{"compound": "single Mo adatom on a coherently strained Pd bilayer on a substrate of Ru(0001)", "method": "transition-state theory on PBEsol with r2SCAN+rVV10's prefactor", "remark": "not checked against measurements; functionals disagree on its spin; the added element's arrangement is assumed; only a scale, as the barrier is under 3 kT", "rate per path of hopping in the easiest direction (25 °C) [s⁻¹]": 2.3e+11, "rate per path of hopping in the easiest direction (100 °C) [s⁻¹]": 3.6e+11, "rate per path of hopping in the easiest direction (250 °C) [s⁻¹]": 6.1e+11, "rate per path of hopping in the easiest direction (400 °C) [s⁻¹]": 8.1e+11}
{"compound": "reaction Ti(CH3)2(Cp)* → Ti(CH3)(Cp)* + CH3* on Si-terminated C49-TiSi2(021) (axes a < c < b)", "method": "rev-vdW-DF2", "Ti-C distance in the transition state (breaking bond) [Å]": 2.75, "magnitude of the transition state's imaginary frequency (rigid slab) [cm-1]": 45, "net Bader charge on the adsorbate in the transition state [e]": -0.08, "zero-point correction to the forward barrier [eV]": 0.04}
{"compound": "bare Co(0001)", "system": "reaction [C5H14NSi]* + CoCp2 → C5H5* + [C5H14NSi]Co(C5H5)* (CoCp2 = bis(cyclopentadienyl)cobalt) at a full inhibitor layer of (dimethylamino)trimethylsilane (bound by SiMe3(NMe2) → SiC5H14N* + ½ H2; 2.0 per nm²), 1.47 nm² cell", "method": "optB88-vdW//r2SCAN+rVV10", "remark": "not checked against measurements; from a constrained structure, not a true saddle", "transition-state energy (relative to the separated reactants) [eV]": 1.79}
{"compound": "polar orthorhombic (Pca21) Hf0.5Zr0.5O2 with Y on 6.25% of the cation sites and Ta on 6.25% of the cation sites", "system": "stress-free, one quasi-random Hf14Zr14Y2Ta2O64 cell", "method": "DFT-r2SCAN", "remark": "not checked against measurements", "Hill bulk modulus [GPa]": 207, "Hill shear modulus [GPa]": 108}
{"compound": "dissociation of adsorbed CHCO into adsorbed CHC and O on W(110)", "method": "RPBE//rev-vdW-DF2", "remark": "not checked against measurements", "reaction energy (each species adsorbed separately) [eV]": -1.90}
{"compound": "zinc blende InAs", "space_group": "F-43m, no. 216", "system": "fluorine interstitial defect, with the pure elements as reservoirs", "method": "rev-vdW-DF2 with HSE06 band edges", "remark": "a lower state may be missing; not checked against measurements", "formation energy with Fermi level in mid gap [eV]": -2.30, "most stable charge with Fermi level in mid gap [e]": -1}
{"compound": "MoI3 adsorbed on the Mo(321) surface", "method": "r2SCAN+rVV10//rev-vdW-DF2", "remark": "the same calculation in rev-vdW-DF2 missed its lab check; a bond is so stretched that an adsorbate may be little more than its pieces; some starts fell apart, so it may be short-lived", "adsorption energy (negative if bound) [eV]": -8.48, "formation energy (against Mo(s), HI(g) and H2(g)) [eV]": -8.07}
{"compound": "NbBr5···HCOOH precursor complex on the gas-phase protolysis pathway to Nb(HCOO)Br4 + HBr", "system": "singlet", "method": "ωB97X-D3(BJ)", "H-Br distance (bond that the reaction forms) [Å]": 2.25, "H-Br Mayer bond order (bond that the reaction forms)": 0.12}
{"compound": "beta-Si3N4", "system": "defect pair of nitrogen-site carbon and silicon-site boron, charge 0, on the N site with 3 Si at 1.73 Å", "method": "DFT-r2SCAN", "Bader charge of N (one atom 1.9 Å from the defect's centre) [e]": -2.26, "Bader charge of N (one atom 2.0 Å from the defect's centre) [e]": -2.26, "Bader charge of N (one atom 2.2 Å from the defect's centre) [e]": -2.24, "Bader charge of N (one atom 2.3 Å from the defect's centre) [e]": -1.94, "Bader charge of Si (mean over 2 atoms 2.4 Å from the defect's centre) [e]": 3.00, "Bader charge of Si (one atom 2.6 Å from the defect's centre) [e]": 3.06}
{"compound": "(101) face of α-cristobalite (SiO2) bearing 4.9 single silanols (≡Si–OH) per square nanometre", "system": "reaction O-SiH2(NEt2)* + OH → O-SiH(NEt2)* + H2O (hydrogen abstraction by a radical; following O-H* + SiH2(NEt2)2 → O-SiH2(NEt2)* + HNEt2; the grafted Si is bonded to one O of the surface), 1.63 nm² cell", "method": "r2SCAN+rVV10", "change in the cell's outward dipole (after the step, with any gaseous product gone, from the surface before the step) [e Å]": -0.04}
{"compound": "TiN(001)/m-ZrO2(010)/TiN(001) stack with 5.5 extra O atoms per nm²", "system": "mean line of the regular Ti atoms inside the electrode in a stack", "method": "PBEsol on r2SCAN geometries", "remark": "one small model of the interface", "standard deviation over atoms of the initial-state Ti 2p shift [eV]": 0.02}
{"compound": "a-In-Zn-O (cation ratio In:Zn = 1:1)", "system": "O atom (of a hydroxyl; neighbours Zn at 2.04 Å (which has 4 O), Zn at 2.12 Å (4 O), Zn at 2.21 Å (5 O); H at 0.972 Å; 0.97 Å from the defect) at interstitial H (charge -1; as a hydroxyl; nearest metals Zn at 2.4 Å, Zn at 2.6 Å, Zn at 2.7 Å, Zn at 2.7 Å and Zn at 2.9 Å)", "method": "HSE06 ΔSCF on r2SCAN geometries", "remark": "a learned potential made the glass; it may ionize in a larger cell; metals trap two of the electrons, and in HSE06 such forms are almost never as stable as charge +1; includes a lasting rearrangement of the glass; without the cell's charged background, about 0.2 eV higher per unit of positive charge", "core-level O 1s binding-energy shift (relative to its element's mean in the defect-free film) [eV]": 1.79}
{"compound": "GaP", "space_group": "F-43m, no. 216", "system": "in tension along [100], other stresses relaxed", "method": "DFT-r2SCAN", "distance between the Ga-P neighbours that the load stretches most (at 0% tensile strain) [Å]": 2.361, "distance between the Ga-P neighbours that the load stretches most (at 1% tensile strain) [Å]": 2.364, "distance between the Ga-P neighbours that the load stretches most (at 2.5% tensile strain) [Å]": 2.370, "distance between the Ga-P neighbours that the load stretches most (at 5% tensile strain) [Å]": 2.380, "distance between the Ga-P neighbours that the load stretches most (at 7.5% tensile strain) [Å]": 2.392, "distance between the Ga-P neighbours that the load stretches most (at 10% tensile strain) [Å]": 2.406}
{"compound": "BaAg2Ge2", "space_group": "I4/mmm", "system": "r2SCAN structure", "method": "DFT-HSE06", "product ρλ of resistivity and mean free path (constant mean free path, along a) [×10⁻¹⁶ Ω m²]": 18.3, "product ρλ of resistivity and mean free path (constant mean free path, along c) [×10⁻¹⁶ Ω m²]": 11.7, "product ρλ of resistivity and mean free path (constant mean free path, from the conductivity's mean over directions) [×10⁻¹⁶ Ω m²]": 15.4}
{"compound": "bare TiN(100)", "system": "Ru atom (in C8H10O2Ru; bonded to 6 C, and to Ti of the surface) of the adsorbed product of the step Ru(dmbd)(CO)3 → Ru(dmbd)(CO)2* + CO* (dmbd = 2,3-dimethylbutadiene), coverage 0.86 per nm²", "method": "RPBE ΔSCF on r2SCAN+rVV10 geometries", "remark": "its lab check passed, but had no case like this; its calibration, in a metal, may not carry over; the product may have lower forms; less sure for a transition metal in a compound", "core-level Ru 3d5/2 binding energy (from the Fermi level, calibrated to one measured line) [eV]": 280.45}
{"compound": "alpha-Al2O3", "space_group": "R-3c, no. 167", "system": "aluminum-site iridium, net spin 1 μB at charge +1 and 0 μB at charge 0", "method": "DFT-HSE06", "remark": "such barriers missed their lab check, and real ones can be far lower", "classical capture barrier from the configuration-coordinate curves (hole capture at charge 0) [eV]": 0.51, "Marcus capture barrier (hole capture at charge 0) [eV]": 0.48}